Q: What does HSE06 hybrid DFT give for Cr2MnK2S6 [C2/m]?
A: The calculated E_g (direct) is 1.40 eV.